[DFT-r2SCAN] SnZn3Zr2 [Fmmm, no. 69]: σ_abs/V for a small spherical nanoparticle in water at λ = 400–700 nm = 12 μm²/μm³, σ_abs/V for a small spherical nanoparticle in water at λ = 700–1350 nm = 4.9 μm²/μm³
[DFT-r2SCAN] Ru2LaB6 [Immm, no. 71]: σ_abs/V for a small spherical nanoparticle in water at λ = 400–700 nm = 16 μm²/μm³, σ_abs/V for a small spherical nanoparticle in water at λ = 700–1350 nm = 5.4 μm²/μm³
[DFT-r2SCAN] InZnAu6 [Fmmm, no. 69]: σ_abs/V for a small spherical nanoparticle in water at λ = 400–700 nm = 28 μm²/μm³, σ_abs/V for a small spherical nanoparticle in water at λ = 700–1350 nm = 1.4 μm²/μm³
[DFT-r2SCAN] MgRh6Al5 [Immm]: σ_abs/V for a small spherical nanoparticle in water at λ = 400–700 nm = 17 μm²/μm³, σ_abs/V for a small spherical nanoparticle in water at λ = 700–1350 nm = 5.9 μm²/μm³
[DFT-r2SCAN] CuLaSrGe3 [Fmmm, no. 69]: σ_abs/V for a small spherical nanoparticle in water at λ = 400–700 nm = 13 μm²/μm³, σ_abs/V for a small spherical nanoparticle in water at λ = 700–1350 nm = 5.7 μm²/μm³
[DFT-r2SCAN] ScAgSbS4 [Imma, no. 74]: σ_abs/V for a small spherical nanoparticle in water at λ = 400–700 nm = 6.0 μm²/μm³, σ_abs/V for a small spherical nanoparticle in water at λ = 700–1350 nm = 3.4 μm²/μm³
[DFT-r2SCAN] Au2YCa2 [P4/mbm, no. 127]: σ_abs/V for a small spherical nanoparticle in water at λ = 400–700 nm = 34 μm²/μm³, σ_abs/V for a small spherical nanoparticle in water at λ = 700–1350 nm = 4.9 μm²/μm³
[r²SCAN+U] RhFe2Sr3O9 [P4/mmm, no. 123]: σ_abs/V for a small spherical nanoparticle in water at λ = 400–700 nm = 21 μm²/μm³, σ_abs/V for a small spherical nanoparticle in water at λ = 700–1350 nm = 15 μm²/μm³
[r²SCAN+rVV10] BiInMg2 [P4/mmm, no. 123]: σ_abs/V for a small spherical nanoparticle in water at λ = 400–700 nm = 12 μm²/μm³, σ_abs/V for a small spherical nanoparticle in water at λ = 700–1350 nm = 3.1 μm²/μm³
[DFT-r2SCAN] RuTi5 [P63/mmc, no. 194]: σ_abs/V for a small spherical nanoparticle in water at λ = 400–700 nm = 13 μm²/μm³, σ_abs/V for a small spherical nanoparticle in water at λ = 700–1350 nm = 3.7 μm²/μm³
[DFT-r2SCAN] Sc8Te [I4/mmm]: σ_abs/V for a small spherical nanoparticle in water at λ = 400–700 nm = 22 μm²/μm³, σ_abs/V for a small spherical nanoparticle in water at λ = 700–1350 nm = 6.7 μm²/μm³
[DFT-r2SCAN] GaIn4Ag3La2 [P-4m2, no. 115]: σ_abs/V for a small spherical nanoparticle in water at λ = 400–700 nm = 17 μm²/μm³, σ_abs/V for a small spherical nanoparticle in water at λ = 700–1350 nm = 6.0 μm²/μm³
[r²SCAN+rVV10] Bi2LaSb2 [Cmcm, no. 63]: σ_abs/V for a small spherical nanoparticle in water at λ = 400–700 nm = 13 μm²/μm³, σ_abs/V for a small spherical nanoparticle in water at λ = 700–1350 nm = 4.0 μm²/μm³
[DFT-r2SCAN] PtPdMo [Pnma, no. 62]: σ_abs/V for a small spherical nanoparticle in water at λ = 400–700 nm = 7.4 μm²/μm³, σ_abs/V for a small spherical nanoparticle in water at λ = 700–1350 nm = 3.3 μm²/μm³
[DFT-r2SCAN] Ga2In5Y4 [P2/m, no. 10]: σ_abs/V for a small spherical nanoparticle in water at λ = 400–700 nm = 14 μm²/μm³, σ_abs/V for a small spherical nanoparticle in water at λ = 700–1350 nm = 5.6 μm²/μm³
[r²SCAN+rVV10] BiSnZn2Ba [P4/nmm, no. 129]: σ_abs/V for a small spherical nanoparticle in water at λ = 400–700 nm = 12 μm²/μm³, σ_abs/V for a small spherical nanoparticle in water at λ = 700–1350 nm = 5.0 μm²/μm³